Simulation summary

C12H4F4Cl2O2 in P-1 (at 2 GPa) was studied in r2SCAN+D3(BJ) (remark: without LO-TO splitting), where its highest phonon wavenumber at q = 0 (without LO–TO splitting) equals 3229 1/cm.

tetragonal Ba1 Sr4 Y4 in I4/mmm was studied in SevenNet-l3i5 (machine-learned potential) (remark: without LO-TO splitting), where its highest phonon wavenumber at q = 0 (without LO–TO splitting) equals 95 1/cm.

hexagonal manganese diboride in P6/mmm was studied in LDA (remark: not the ground state; without LO-TO splitting), where its highest phonon wavenumber at q = 0 (without LO–TO splitting) equals 928 1/cm.

Within HSE06, hexagonal As1 C2 V4 Zn1 in P-6m2 (remark: without LO-TO splitting) is found to have a highest phonon wavenumber at q = 0 (without LO–TO splitting) of 689 1/cm.